Calculated properties

Within PBE, a neutral selenium antisite on the sulfur site in Cd3SSe2 (space group P-3m1) (24-atom cell) is found to have a N(E) within ~0.4 eV of EF of 0.140 states/eV per atom. Mo (space group Im-3m) was studied in r²SCAN, where its N(E) within ~0.4 eV of EF equals 0.635 states/eV per atom.